Relaxed structures from a DFT study of Zn on Ga's site next to interstitial F in GaN (P63mc)

They can include metastable forms and reference structures, such as a clean host or a free molecule. Learned potentials proposed many of the starting structures, and made any amorphous part.

A periodic cell (FGa149N150Zn), relaxed in HSE06:
301
Lattice="15.9242 0 0 -7.9621 13.7908 0 0 0 15.534" pbc="T T T"
Ga -0.004 1.84 0.003
Ga 3.183 1.842 0.003
Ga 6.369 1.843 0.001
Ga 12.735 1.839 -0.001
Ga 1.593 4.597 -0.002
Ga 4.777 4.598 0
Ga 7.96 4.599 0
Ga 6.367 7.355 0.003
Ga 9.548 7.352 0.009
Ga 4.769 10.115 0.002
Ga 7.947 10.118 0.016
Ga -6.381 12.881 0.019
Ga -3.186 12.883 0.015
Ga 3.179 12.873 -0.001
Ga 6.363 12.874 0.002
N -1.592 4.591 1.947
N 11.147 4.595 1.947
N 0.005 7.351 1.943
N 1.595 10.115 1.946
N 0.002 12.875 1.948
N -0.001 1.837 1.954
N 3.185 1.839 1.955
N 6.37 1.841 1.953
N 9.554 1.84 1.951
N 12.737 1.838 1.951
N 1.595 4.595 1.95
N 4.778 4.597 1.952
N 7.962 4.598 1.953
N -3.183 7.353 1.952
N 3.187 7.354 1.95
N 6.371 7.355 1.955
N 9.553 7.353 1.959
N -4.776 10.112 1.953
N -1.592 10.113 1.951
N 4.776 10.114 1.954
N 7.958 10.116 1.966
N -6.375 12.873 1.967
N -3.185 12.876 1.962
N 3.183 12.872 1.951
N 6.366 12.872 1.954
Ga 1.593 0.921 2.594
Ga 4.778 0.923 2.593
Ga 7.962 0.921 2.587
Ga 11.145 0.92 2.587
Ga 14.329 0.919 2.588
Ga 0.003 3.675 2.584
Ga 3.187 3.677 2.589
Ga 6.371 3.679 2.589
Ga 9.554 3.678 2.587
Ga 12.738 3.676 2.583
Ga -1.586 6.43 2.573
Ga 1.597 6.433 2.584
Ga 4.78 6.435 2.589
Ga 7.962 6.436 2.594
Ga 11.144 6.432 2.581
Ga -3.187 9.194 2.584
Ga 0.006 9.19 2.571
Ga 3.186 9.193 2.585
Ga 6.367 9.193 2.593
Ga 9.555 9.195 2.59
Ga -4.778 11.95 2.59
Ga -1.59 11.958 2.578
Ga 1.592 11.953 2.584
Ga 4.775 11.953 2.588
Ga 7.957 11.954 2.596
N 1.596 0.917 4.544
N 4.78 0.92 4.544
N 7.964 0.921 4.54
N 11.146 0.919 4.539
N 14.331 0.918 4.54
N 0.008 3.67 4.535
N 3.19 3.675 4.541
N 6.373 3.678 4.542
N 9.555 3.677 4.54
N 12.74 3.674 4.536
N -1.576 6.422 4.522
N 1.601 6.431 4.537
N 4.783 6.434 4.541
N 7.967 6.437 4.546
N 11.143 6.428 4.53
N -3.175 9.188 4.545
N 0.018 9.185 4.52
N 3.191 9.191 4.536
N 6.371 9.192 4.543
N 9.56 9.195 4.546
N -4.775 11.946 4.546
N -1.587 11.962 4.526
N 1.593 11.952 4.537
N 4.776 11.952 4.54
N 7.96 11.953 4.544
Ga -3.176 7.325 5.133
Ga -1.563 10.123 5.126
Ga 0.002 1.832 5.173
Ga 3.188 1.837 5.179
Ga 6.371 1.84 5.178
Ga 9.555 1.84 5.175
Ga 12.739 1.836 5.174
Ga -1.586 4.583 5.165
Ga 1.598 4.592 5.173
Ga 4.781 4.596 5.177
Ga 7.965 4.599 5.179
Ga 11.148 4.593 5.175
Ga 0.009 7.35 5.164
Ga 3.192 7.353 5.174
Ga 6.374 7.355 5.181
Ga 9.559 7.358 5.183
Ga -4.775 10.111 5.186
Ga 1.602 10.113 5.167
Ga 4.78 10.114 5.174
Ga 7.963 10.115 5.18
Ga -6.37 12.868 5.179
Ga -3.184 12.87 5.175
Ga 0.004 12.875 5.173
Ga 3.185 12.871 5.175
Ga 6.368 12.871 5.179
N 0.001 1.827 7.123
N 3.189 1.835 7.131
N 6.371 1.84 7.13
N 9.555 1.84 7.128
N 12.738 1.834 7.127
N -1.582 4.57 7.115
N 1.599 4.59 7.126
N 4.782 4.596 7.129
N 7.966 4.6 7.131
N 11.151 4.593 7.129
N -3.161 7.301 7.078
N 0.012 7.349 7.12
N 3.194 7.353 7.126
N 6.378 7.356 7.133
N 9.567 7.359 7.136
N -1.53 10.133 7.069
N 1.609 10.115 7.12
N 4.779 10.116 7.124
N 7.963 10.119 7.124
N -6.37 12.863 7.126
N -3.18 12.868 7.126
N 0.004 12.876 7.128
N 3.183 12.872 7.128
N 6.365 12.872 7.131
N -4.737 10.09 7.156
Ga -3.089 9.152 7.576
Ga -1.566 6.4 7.744
Ga 0.029 9.189 7.747
Ga 1.595 0.913 7.759
Ga 4.781 0.915 7.771
Ga 7.963 0.923 7.763
Ga 11.145 0.919 7.763
Ga 14.33 0.917 7.764
Ga 0.011 3.661 7.758
Ga 3.193 3.673 7.765
Ga 6.375 3.679 7.767
Ga 9.556 3.678 7.763
Ga 12.742 3.671 7.761
Ga 1.606 6.428 7.76
Ga 4.787 6.434 7.766
Ga 7.973 6.44 7.774
Ga 11.155 6.434 7.759
Ga 3.194 9.192 7.76
Ga 6.37 9.197 7.763
Ga 9.55 9.2 7.803
Ga -4.773 11.949 7.785
Ga -1.589 11.956 7.753
Ga 1.593 11.952 7.761
Ga 4.774 11.952 7.765
Ga 7.959 11.952 7.769
N -2.723 8.914 9.528
N 4.786 0.933 9.723
N 7.96 0.923 9.717
N 11.137 0.919 9.717
N 14.321 0.926 9.719
N 1.577 0.965 9.711
N 0.023 3.655 9.71
N 3.195 3.679 9.717
N 6.375 3.68 9.719
N 9.553 3.676 9.717
N 12.739 3.67 9.717
N -1.503 6.33 9.696
N 1.615 6.424 9.713
N 4.783 6.431 9.718
N 7.966 6.428 9.726
N 11.168 6.436 9.719
N 0.03 9.177 9.705
N 3.171 9.187 9.713
N 6.29 9.188 9.713
N 9.352 9.18 9.713
N -1.606 11.955 9.714
N 1.58 11.95 9.717
N 4.758 11.956 9.72
N 7.934 11.971 9.727
N -4.815 12.094 9.698
F -4.155 9.145 9.784
Ga 0.029 7.333 10.349
Ga -0.009 1.84 10.359
Ga 3.189 1.844 10.353
Ga 6.37 1.846 10.356
Ga 9.55 1.841 10.355
Ga 12.727 1.834 10.354
Ga -1.561 4.53 10.357
Ga 1.603 4.588 10.351
Ga 4.783 4.597 10.354
Ga 7.962 4.6 10.356
Ga 11.14 4.589 10.35
Ga -3.082 7.151 10.372
Ga 3.196 7.351 10.352
Ga 6.372 7.354 10.353
Ga 9.551 7.389 10.361
Ga 1.603 10.112 10.353
Ga 4.738 10.118 10.359
Ga 7.843 10.118 10.362
Ga -1.492 10.159 10.385
Ga -6.41 12.948 10.351
Ga -3.21 12.882 10.365
Ga -0.006 12.883 10.353
Ga 3.171 12.875 10.354
Ga 6.346 12.882 10.358
Zn -5.331 10.462 10.603
N -0.009 1.841 12.312
N 3.18 1.842 12.309
N 6.368 1.844 12.31
N 9.55 1.841 12.307
N 12.731 1.84 12.308
N -1.592 4.59 12.31
N 1.591 4.596 12.306
N 4.777 4.599 12.309
N 7.961 4.599 12.31
N 11.145 4.6 12.305
N -3.175 7.351 12.291
N 0 7.354 12.302
N 3.184 7.356 12.306
N 6.367 7.359 12.309
N 9.553 7.363 12.318
N -1.603 10.119 12.308
N 1.581 10.113 12.306
N 4.758 10.118 12.312
N 7.931 10.122 12.324
N -6.384 12.886 12.316
N -3.194 12.879 12.321
N -0.01 12.873 12.306
N 3.173 12.874 12.307
N 6.355 12.877 12.312
N -4.823 10.145 12.458
Ga 4.775 0.928 12.947
Ga 7.957 0.923 12.944
Ga 11.14 0.921 12.944
Ga 14.323 0.922 12.947
Ga 0.002 3.676 12.949
Ga 3.186 3.679 12.944
Ga 6.37 3.681 12.946
Ga 9.552 3.681 12.944
Ga 12.735 3.677 12.943
Ga 1.596 6.433 12.941
Ga 4.778 6.437 12.944
Ga 7.961 6.439 12.944
Ga 11.141 6.441 12.941
Ga -3.219 9.207 12.926
Ga -0.007 9.19 12.947
Ga 3.174 9.193 12.947
Ga 1.583 11.954 12.942
Ga 4.766 11.955 12.947
Ga 1.586 0.929 12.953
Ga -1.584 6.43 12.952
Ga 6.349 9.196 12.955
Ga 9.522 9.192 12.99
Ga -4.787 11.982 13
Ga -1.606 11.963 12.953
Ga 7.949 11.96 12.952
N 1.588 0.926 14.905
N 4.776 0.926 14.901
N 7.96 0.921 14.896
N 11.143 0.92 14.897
N 14.327 0.922 14.9
N 0 3.679 14.899
N 3.185 3.679 14.897
N 6.369 3.68 14.899
N 9.553 3.679 14.896
N 12.737 3.678 14.895
N -1.593 6.434 14.897
N 1.593 6.435 14.893
N 4.776 6.436 14.897
N 7.958 6.435 14.899
N 11.145 6.439 14.895
N -3.187 9.191 14.891
N -0.005 9.194 14.895
N 3.178 9.193 14.898
N 6.358 9.195 14.906
N 9.531 9.189 14.937
N -4.783 11.975 14.943
N -1.598 11.954 14.903
N 1.587 11.953 14.894
N 4.77 11.954 14.899
N 7.956 11.956 14.907
Ga 9.552 1.841 15.532
Ga -1.594 4.594 15.53
Ga 11.145 4.599 15.529
Ga -3.187 7.358 15.531
Ga 0.002 7.353 15.528
Ga 3.184 7.355 15.532
Ga -4.785 10.116 15.526
Ga -1.601 10.112 15.53
Ga 1.588 10.115 15.529
Ga -0.002 12.874 15.531

A periodic cell (FGa149N150Zn, charge -1, net moment 1 μB), relaxed in HSE06:
301
Lattice="15.9242 0 0 -7.9621 13.7908 0 0 0 15.534" pbc="T T T"
Ga 9.557 1.84 -0.001
Ga -1.53 4.586 0.017
Ga 11.156 4.595 0.002
Ga 0.04 7.307 0.017
Ga 9.56 7.354 0
Ga -4.774 10.109 0
Ga -1.586 10.107 0.002
Ga 4.783 10.119 -0.001
Ga 7.966 10.111 -0.001
Ga 0 12.869 -0.001
Ga 6.367 12.864 -0.001
F 0.343 5.318 0.916
N 3.198 1.818 1.948
N -0.003 1.854 1.942
N 4.802 4.596 1.948
N 3.17 7.35 1.942
N 6.371 1.838 1.954
N 9.551 1.839 1.955
N 12.728 1.83 1.956
N -1.674 4.569 2.008
N 7.964 4.601 1.952
N 11.121 4.599 1.958
N -3.19 7.358 1.954
N -0.016 7.439 2.008
N 6.363 7.355 1.953
N 9.55 7.358 1.955
N -4.782 10.116 1.955
N -1.607 10.134 1.958
N 1.594 10.128 1.956
N 4.778 10.114 1.955
N 7.961 10.114 1.953
N -6.373 12.877 1.953
N -3.188 12.867 1.952
N -0.002 12.874 1.955
N 3.185 12.871 1.952
N 6.369 12.871 1.955
N 1.662 4.557 2.489
Ga 1.585 0.932 2.583
Ga 4.785 0.905 2.586
Ga 7.963 0.919 2.588
Ga 11.143 0.915 2.587
Ga 14.329 0.924 2.58
Ga 3.292 3.616 2.628
Ga -0.063 3.674 2.638
Ga 6.387 3.678 2.586
Ga 9.546 3.678 2.59
Ga 12.695 3.666 2.609
Ga -1.59 6.434 2.586
Ga 4.763 6.435 2.583
Ga 7.958 6.438 2.586
Ga 11.146 6.436 2.586
Ga 1.564 6.492 2.638
Ga -3.186 9.195 2.586
Ga -0.012 9.239 2.609
Ga 3.179 9.194 2.58
Ga 6.368 9.194 2.585
Ga 9.553 9.195 2.588
Ga -4.782 11.954 2.586
Ga -1.597 11.959 2.59
Ga 1.594 11.957 2.587
Ga 4.776 11.953 2.587
Ga 7.961 11.954 2.585
N 1.588 0.922 4.542
N 4.778 0.916 4.542
N 7.96 0.921 4.543
N 11.14 0.918 4.543
N 14.326 0.917 4.539
N 6.373 3.678 4.542
N 9.546 3.676 4.545
N 4.772 6.438 4.542
N 7.959 6.437 4.541
N 11.14 6.437 4.543
N -3.189 9.199 4.543
N 3.184 9.201 4.54
N 6.369 9.196 4.54
N 9.552 9.195 4.542
N -4.78 11.954 4.541
N -1.596 11.96 4.545
N 1.591 11.959 4.543
N 4.774 11.954 4.541
N 7.96 11.952 4.54
N -0.035 3.665 4.601
N 3.212 3.662 4.588
N 12.713 3.671 4.565
N -1.599 6.44 4.553
N 1.586 6.472 4.601
N -0.007 9.22 4.565
Ga -0.01 1.831 5.193
Ga 3.185 1.824 5.192
Ga 6.368 1.84 5.178
Ga 9.552 1.839 5.179
Ga 12.732 1.835 5.18
Ga -1.618 4.601 5.191
Ga 1.585 4.601 5.161
Ga 4.79 4.604 5.192
Ga 7.961 4.599 5.18
Ga 11.133 4.599 5.185
Ga -3.191 7.358 5.175
Ga -0.016 7.375 5.191
Ga 3.187 7.368 5.193
Ga 6.367 7.358 5.172
Ga 9.552 7.357 5.177
Ga -4.78 10.115 5.177
Ga -1.602 10.124 5.185
Ga 1.592 10.121 5.181
Ga 4.776 10.116 5.173
Ga 7.96 10.114 5.176
Ga -6.373 12.872 5.172
Ga -3.187 12.872 5.18
Ga -0.002 12.874 5.179
Ga 3.182 12.873 5.178
Ga 6.366 12.871 5.173
N -0.003 1.829 7.142
N 3.185 1.832 7.139
N 6.369 1.839 7.131
N 9.552 1.839 7.134
N 12.734 1.835 7.132
N -1.605 4.6 7.142
N 1.592 4.597 7.125
N 4.783 4.6 7.139
N 7.961 4.598 7.132
N 11.138 4.6 7.136
N -3.195 7.361 7.129
N -0.009 7.364 7.142
N 3.191 7.363 7.142
N 6.373 7.358 7.126
N 9.552 7.357 7.131
N -4.78 10.115 7.131
N -1.6 10.12 7.136
N 1.593 10.12 7.132
N 4.779 10.116 7.126
N 7.961 10.114 7.129
N -6.371 12.867 7.125
N -3.187 12.872 7.132
N -0.002 12.873 7.134
N 3.183 12.872 7.132
N 6.368 12.868 7.126
Ga 1.592 0.913 7.765
Ga 4.779 0.918 7.77
Ga 7.961 0.92 7.77
Ga 11.144 0.919 7.771
Ga 14.324 0.915 7.765
Ga -0.003 3.679 7.755
Ga 3.183 3.679 7.759
Ga 6.372 3.677 7.77
Ga 9.551 3.678 7.772
Ga 12.73 3.675 7.766
Ga -1.602 6.441 7.763
Ga 1.589 6.438 7.755
Ga 4.783 6.439 7.765
Ga 7.961 6.437 7.767
Ga 11.144 6.438 7.77
Ga -3.189 9.196 7.77
Ga -0.003 9.203 7.766
Ga 3.185 9.203 7.765
Ga 6.369 9.195 7.764
Ga 9.553 9.195 7.767
Ga -4.779 11.952 7.767
Ga -1.595 11.955 7.772
Ga 1.591 11.954 7.771
Ga 4.776 11.953 7.766
Ga 7.96 11.952 7.764
N 1.598 0.91 9.708
N 4.782 0.917 9.719
N 7.962 0.919 9.722
N 11.145 0.919 9.723
N 14.322 0.912 9.71
N -0.003 3.674 9.707
N 3.189 3.675 9.71
N 6.374 3.675 9.719
N 9.553 3.677 9.723
N 12.73 3.672 9.712
N -1.601 6.441 9.705
N 1.593 6.44 9.707
N 4.788 6.436 9.708
N 7.964 6.436 9.719
N 11.145 6.435 9.721
N -3.185 9.195 9.721
N -0.001 9.205 9.712
N 3.186 9.206 9.711
N 6.37 9.195 9.717
N 9.555 9.194 9.72
N -4.776 11.95 9.719
N -1.592 11.953 9.723
N 1.592 11.954 9.723
N 4.776 11.953 9.717
N 7.962 11.951 9.717
Ga -0.002 1.826 10.326
Ga 3.185 1.836 10.346
Ga -1.602 4.601 10.333
Ga 1.593 4.597 10.342
Ga 4.78 4.598 10.346
Ga -0.008 7.361 10.333
Ga 3.195 7.363 10.327
Ga 6.371 1.838 10.36
Ga 9.554 1.839 10.36
Ga 12.739 1.84 10.36
Ga 7.963 4.598 10.359
Ga 11.147 4.596 10.361
Ga -3.186 7.355 10.36
Ga 6.373 7.356 10.356
Ga 9.556 7.355 10.359
Ga -4.776 10.112 10.359
Ga -1.592 10.113 10.361
Ga 1.591 10.113 10.36
Ga 4.778 10.115 10.356
Ga 7.962 10.113 10.356
Ga -6.369 12.868 10.356
Ga -3.185 12.87 10.359
Ga 0 12.872 10.36
Ga 3.185 12.871 10.359
Ga 6.368 12.87 10.356
N 0 1.8 12.258
N 3.188 1.826 12.292
N 6.371 1.838 12.31
N 9.555 1.838 12.311
N 12.741 1.84 12.31
N -1.612 4.606 12.268
N 1.594 4.596 12.289
N 4.79 4.601 12.292
N 7.966 4.597 12.309
N 11.147 4.596 12.311
N -3.187 7.356 12.307
N -0.018 7.367 12.268
N 3.218 7.375 12.258
N 6.378 7.357 12.306
N 9.557 7.355 12.31
N -4.775 10.111 12.31
N -1.592 10.113 12.311
N 1.592 10.111 12.31
N 4.783 10.117 12.306
N 7.965 10.111 12.308
N -6.367 12.863 12.306
N -3.183 12.867 12.309
N 0.001 12.871 12.311
N 3.185 12.871 12.311
N 6.369 12.864 12.306
Ga 1.591 0.917 12.935
Ga 4.778 0.916 12.946
Ga 7.964 0.919 12.949
Ga 11.151 0.921 12.949
Ga 14.334 0.915 12.945
Ga -0.035 3.645 12.872
Ga 3.202 3.667 12.922
Ga 6.373 3.679 12.946
Ga 9.559 3.678 12.949
Ga -1.586 6.432 12.945
Ga 4.779 6.438 12.935
Ga 7.966 6.436 12.947
Ga 11.152 6.434 12.949
Ga 1.603 6.482 12.872
Ga -3.181 9.19 12.949
Ga 3.19 9.194 12.945
Ga 6.371 9.194 12.945
Ga 9.557 9.192 12.946
Ga -4.776 11.949 12.947
Ga -1.591 11.948 12.949
Ga 1.593 11.948 12.949
Ga 4.779 11.951 12.947
Ga 7.963 11.95 12.945
Ga 12.748 3.683 12.959
Ga 0 9.184 12.959
N -0.109 3.557 14.753
N 1.643 6.59 14.754
N 1.598 0.906 14.889
N 4.786 0.904 14.897
N 7.964 0.918 14.9
N 11.146 0.919 14.9
N 14.317 0.888 14.896
N 3.262 3.633 14.864
N 6.387 3.677 14.897
N 9.557 3.677 14.899
N 12.735 3.682 14.906
N -1.595 6.437 14.888
N 4.792 6.437 14.89
N 7.968 6.437 14.899
N 11.147 6.436 14.901
N -3.185 9.194 14.901
N -0.006 9.196 14.907
N 3.204 9.222 14.896
N 6.375 9.195 14.898
N 9.557 9.192 14.898
N -4.776 11.946 14.899
N -1.591 11.95 14.899
N 7.964 11.947 14.898
N 1.592 11.953 14.9
N 4.778 11.952 14.898
Zn 1.584 4.602 15.113
Ga -0.008 1.834 15.502
Ga 3.188 1.839 15.52
Ga 6.369 1.839 15.529
Ga 12.745 1.846 15.53
Ga 4.779 4.594 15.52
Ga 7.969 4.597 15.531
Ga -3.171 7.347 15.529
Ga 3.185 7.364 15.502
Ga 6.372 7.354 15.531
Ga 1.589 10.105 15.53
Ga -6.368 12.87 15.531
Ga -3.182 12.865 15.531
Ga 3.185 12.871 15.531

A periodic cell (FGa149N150Zn, charge -2), relaxed in HSE06:
301
Lattice="15.9242 0 0 -7.9621 13.7908 0 0 0 15.534" pbc="T T T"
Ga 3.195 1.79 0.025
Ga 11.146 4.597 0.001
Ga -3.19 7.353 0.001
Ga -0.037 7.388 0.025
Ga 6.408 7.378 0.032
Ga 9.562 7.356 0.003
Ga -4.779 10.112 0.003
Ga -1.602 10.125 0.003
Ga 7.966 10.12 0.003
Ga -6.374 12.868 0.001
Ga -3.18 12.858 0.003
Ga -0.001 12.871 -0.001
Ga 6.369 12.871 0.001
N -0.002 1.834 1.954
N 3.187 1.811 1.985
N 6.37 1.836 1.953
N 9.555 1.838 1.954
N 12.738 1.838 1.953
N -1.598 4.598 1.954
N 1.591 4.597 2.034
N 4.783 4.595 1.958
N 7.966 4.599 1.956
N 11.145 4.598 1.957
N -3.192 7.358 1.959
N -0.024 7.371 1.985
N 3.185 7.361 1.958
N 6.392 7.368 1.987
N 9.559 7.357 1.959
N -4.779 10.113 1.959
N -1.599 10.119 1.96
N 1.59 10.116 1.953
N 4.78 10.116 1.956
N 7.966 10.117 1.959
N -6.371 12.865 1.959
N -3.184 12.863 1.96
N -0.001 12.871 1.955
N 3.185 12.873 1.954
N 6.369 12.869 1.957
Ga 1.587 0.918 2.592
Ga 4.779 0.914 2.595
Ga 7.96 0.921 2.584
Ga 11.148 0.92 2.586
Ga 14.335 0.923 2.583
Ga 0.013 3.686 2.579
Ga 3.174 3.678 2.569
Ga 6.363 3.68 2.58
Ga 9.554 3.678 2.586
Ga 12.744 3.68 2.582
Ga -1.596 6.432 2.592
Ga 1.587 6.426 2.569
Ga 4.776 6.435 2.568
Ga 7.969 6.435 2.597
Ga 11.148 6.436 2.592
Ga -3.186 9.193 2.592
Ga -0.004 9.198 2.595
Ga 3.184 9.188 2.58
Ga 6.372 9.201 2.597
Ga 9.554 9.194 2.593
Ga -4.779 11.952 2.592
Ga -1.593 11.952 2.593
Ga 1.592 11.95 2.584
Ga 4.777 11.951 2.586
Ga 7.962 11.953 2.592
N 1.588 0.914 4.548
N 4.783 0.912 4.549
N 7.964 0.918 4.54
N 11.146 0.919 4.541
N 14.327 0.916 4.54
N -0.013 3.671 4.549
N 3.193 3.669 4.545
N 6.376 3.675 4.54
N 9.556 3.676 4.542
N 12.734 3.676 4.54
N -1.6 6.435 4.548
N 1.589 6.447 4.545
N 4.78 6.438 4.535
N 7.968 6.435 4.55
N 11.145 6.436 4.547
N -3.187 9.195 4.548
N -0.004 9.202 4.549
N 3.185 9.201 4.54
N 6.372 9.2 4.55
N 9.554 9.194 4.548
N -4.778 11.95 4.548
N -1.592 11.952 4.548
N 1.592 11.955 4.54
N 4.776 11.955 4.542
N 7.961 11.951 4.547
Ga 1.593 4.597 5.148
Ga -0.003 1.839 5.174
Ga 3.185 1.839 5.171
Ga 6.371 1.838 5.174
Ga 9.554 1.838 5.176
Ga 12.739 1.839 5.174
Ga -1.595 4.595 5.174
Ga 4.776 4.596 5.164
Ga 7.963 4.595 5.175
Ga 11.147 4.596 5.177
Ga -3.185 7.354 5.181
Ga 0 7.356 5.171
Ga 3.183 7.355 5.164
Ga 6.367 7.354 5.17
Ga 9.555 7.355 5.184
Ga -4.778 10.113 5.183
Ga -1.594 10.114 5.183
Ga 1.592 10.115 5.173
Ga 4.776 10.115 5.175
Ga 7.962 10.114 5.184
Ga -6.371 12.872 5.182
Ga -3.185 12.87 5.183
Ga 0 12.872 5.178
Ga 3.184 12.872 5.176
Ga 6.368 12.872 5.177
N -0.003 1.831 7.125
N 3.185 1.832 7.124
N 6.372 1.833 7.124
N 9.554 1.838 7.129
N 12.737 1.838 7.128
N -1.601 4.599 7.125
N 1.589 4.595 7.11
N 4.782 4.596 7.118
N 7.967 4.598 7.125
N 11.145 4.597 7.13
N -3.189 7.357 7.134
N -0.006 7.359 7.124
N 3.186 7.36 7.118
N 6.373 7.357 7.123
N 9.555 7.356 7.136
N -4.779 10.113 7.135
N -1.596 10.114 7.135
N 1.588 10.118 7.124
N 4.78 10.118 7.125
N 7.963 10.114 7.136
N -6.37 12.868 7.134
N -3.186 12.868 7.135
N -0.001 12.871 7.131
N 3.184 12.872 7.129
N 6.369 12.87 7.13
Ga -0.003 3.676 7.749
Ga 1.592 0.92 7.765
Ga 4.776 0.921 7.766
Ga 7.961 0.919 7.768
Ga 11.147 0.92 7.768
Ga 14.331 0.919 7.767
Ga 3.182 3.678 7.751
Ga 6.372 3.675 7.754
Ga 9.554 3.678 7.768
Ga 12.739 3.678 7.767
Ga -1.592 6.436 7.765
Ga 1.591 6.433 7.751
Ga 4.777 6.436 7.755
Ga 7.959 6.435 7.767
Ga 11.146 6.435 7.771
Ga -3.186 9.193 7.772
Ga 0 9.192 7.766
Ga 3.184 9.198 7.754
Ga 6.367 9.192 7.767
Ga 9.554 9.194 7.773
Ga -4.778 11.952 7.772
Ga -1.593 11.952 7.771
Ga 1.592 11.952 7.768
Ga 4.777 11.952 7.768
Ga 7.961 11.952 7.771
N 1.591 0.917 9.713
N 4.778 0.918 9.715
N 7.964 0.917 9.718
N 11.146 0.919 9.72
N 14.327 0.916 9.716
N -0.018 3.668 9.688
N 3.184 3.675 9.693
N 6.387 3.667 9.692
N 9.557 3.676 9.718
N 12.734 3.675 9.716
N -1.595 6.436 9.713
N 1.589 6.436 9.693
N 4.779 6.437 9.695
N 7.961 6.435 9.718
N 11.146 6.436 9.722
N -3.187 9.194 9.722
N -0.001 9.196 9.715
N 3.184 9.215 9.692
N 6.368 9.193 9.718
N 9.554 9.194 9.724
N -4.778 11.951 9.722
N -1.593 11.952 9.722
N 1.591 11.956 9.718
N 4.777 11.955 9.718
N 7.961 11.951 9.722
Ga 1.579 4.589 10.34
Ga 4.787 4.589 10.333
Ga 3.182 7.368 10.333
Ga -0.001 1.84 10.353
Ga 3.183 1.848 10.359
Ga 6.369 1.84 10.356
Ga 9.554 1.839 10.358
Ga 12.74 1.84 10.359
Ga -1.592 4.596 10.353
Ga 7.96 4.595 10.356
Ga 11.147 4.596 10.359
Ga 0.007 7.35 10.359
Ga 6.359 7.349 10.363
Ga -3.182 7.353 10.361
Ga 9.551 7.353 10.361
Ga -4.778 10.113 10.362
Ga -1.59 10.111 10.36
Ga 1.593 10.112 10.356
Ga 4.774 10.113 10.356
Ga 7.958 10.111 10.361
Ga -6.37 12.876 10.361
Ga -3.186 12.875 10.36
Ga 0 12.872 10.359
Ga 3.184 12.871 10.358
Ga 6.368 12.873 10.359
N 1.522 4.556 12.242
N 4.849 4.559 12.236
N 3.187 7.437 12.236
N -0.009 1.816 12.295
N 3.184 1.823 12.296
N 6.378 1.822 12.306
N 9.556 1.838 12.31
N 12.737 1.838 12.31
N -1.617 4.601 12.296
N 7.981 4.597 12.305
N 11.145 4.597 12.309
N -3.19 7.357 12.31
N -0.014 7.363 12.296
N 6.375 7.358 12.308
N 9.555 7.356 12.311
N -4.779 10.113 12.312
N -1.597 10.115 12.309
N 1.582 10.129 12.306
N 4.787 10.13 12.305
N 7.963 10.113 12.311
N -6.371 12.866 12.31
N -3.185 12.867 12.309
N -0.001 12.871 12.31
N 3.184 12.874 12.31
N 6.369 12.87 12.309
Ga 1.595 0.926 12.948
Ga 7.962 0.917 12.949
Ga 11.148 0.921 12.948
Ga -0.016 3.669 12.944
Ga 6.38 3.671 12.934
Ga 9.558 3.679 12.949
Ga -1.586 6.435 12.948
Ga 7.955 6.436 12.949
Ga 11.147 6.436 12.946
Ga -3.184 9.193 12.948
Ga 3.184 9.206 12.934
Ga 6.366 9.188 12.949
Ga 9.552 9.193 12.948
Ga -4.778 11.953 12.948
Ga -1.594 11.951 12.946
Ga 1.59 11.954 12.949
Ga 4.78 11.955 12.948
Ga 7.962 11.952 12.946
Ga 4.77 0.923 12.951
Ga 14.334 0.918 12.95
Ga 3.185 3.694 12.976
Ga 12.739 3.681 12.95
Ga 1.606 6.428 12.976
Ga 4.75 6.42 12.956
Ga -0.001 9.186 12.951
F 3.185 5.517 13.724
N 1.585 0.895 14.901
N 4.798 0.877 14.901
N 7.966 0.918 14.901
N 11.146 0.919 14.9
N 14.324 0.905 14.901
N 3.262 3.53 14.932
N -0.066 3.64 14.864
N 6.391 3.676 14.892
N 9.557 3.677 14.901
N 12.723 3.679 14.901
N -1.618 6.442 14.901
N 7.986 6.441 14.904
N 11.144 6.436 14.9
N 1.503 6.577 14.932
N -3.192 9.196 14.903
N -0.027 9.234 14.901
N 3.194 9.213 14.892
N 6.385 9.212 14.904
N 9.556 9.195 14.902
N -4.779 11.945 14.903
N -1.591 11.953 14.899
N 1.593 11.957 14.901
N 4.778 11.954 14.901
N 7.961 11.95 14.899
N 4.869 6.489 14.969
Ga 6.362 1.843 15.525
Ga 9.554 1.84 15.532
Ga 12.744 1.842 15.528
Ga 0.003 1.856 15.522
Ga -1.577 4.592 15.522
Zn 1.607 4.606 15.521
Ga 4.754 4.592 15.514
Ga 7.959 4.6 15.531
Ga 3.168 7.338 15.514
Ga 1.592 10.105 15.525
Ga 4.778 10.11 15.53
Ga 3.186 12.871 15.532
